First-principles data

When half-Heusler NiSbY is calculated with r²SCAN, the theoretical bandgap energy is 0.41 eV.

When Ba2Mg2As2O (I4/mmm) is calculated with LDA, the theoretical bandgap energy is 0.20 eV.